First-principles data

Hf4C3N (R-3m), partner: sapphire(0001); a learned potential, on a structure that it relaxed and DFT didn't; work of adhesion to sapphire(0001) by a learned potential, on a structure that it relaxed and DFT didn't 1.23 J/m²
Ti8N5 (P-4m2), partner: sapphire(0001), face: (1 0 0); a learned potential, on a structure that it relaxed and DFT didn't; work of adhesion to sapphire(0001) by a learned potential, on a structure that it relaxed and DFT didn't 1.03 J/m²; wetting ratio with sapphire(0001) by a learned potential, on a structure that it relaxed and DFT didn't 0.25
GdPt2Si2 (P4/nmm), partner: sapphire(0001), face: (0 0 1); a learned potential, on a structure that it relaxed and DFT didn't; work of adhesion to sapphire(0001) by a learned potential, on a structure that it relaxed and DFT didn't 2.34 J/m²